We ran r2SCAN on La3Zn3Al8 (Immm) and found that its resistivity–mean free path product along the worst axis is 25.0 ×10⁻¹⁶ Ω m².